Task: estimate the r²SCAN on HSE06 geometries result for a defect pair of a substitutional Al impurity at the Hf site and a substitutional La impurity at the Hf site (Al_Hf–La_Hf) in HfZrO₄ (hafnium zirconate) (Pc) (polar orthorhombic phase, Hf and Zr in alternate (001) planes, charge -1, spin 1/2, about C1 symmetry, nucleus: Zr with 7 O at 2.06 to 2.29 Å, 3.55 Å from the atom with the most spin) (remark: this charge is never the stable one; the isotropic part lacks core polarization; in a test radical the isotropic part was over 25% off the all-electron value).
Answer: axial ⁹¹Zr hyperfine coupling b (A∥ = a + 2b) -0.47 MHz

Q: What does PBEsol on HSE06 geometries give for a defect pair of a substitutional Mg impurity at the Zr site and the H interstitial (Mg_Zr–Hᵢ) in monoclinic zirconium(IV) oxide (P2₁/c) (charge 0, spin 1/2, about C1 symmetry, nucleus: Zr with 7 O at 2.08 to 2.19 Å, 2.08 Å from the atom with the most spin) (remark: this charge is never the stable one; the isotropic part lacks core polarization)?
A: The axial ⁹¹Zr hyperfine coupling b (A∥ = a + 2b) is -0.45 MHz.